Q: What does DFT-PBEsol give for BaHOI (space group P63mc) (at 1.5 GPa)?
A: The atomic volume is 24.2 Å³ per atom.

Task: estimate the MACE-MPA-0 (machine-learned potential) result for Cs6H4IBr (space group C2/m).
Answer: atomic volume 38.7 Å³ per atom